crystal  functional  theoretical band gap [eV]
β-mercury(II) chromate  DD-r2SCANH with spin-orbit coupling  3.38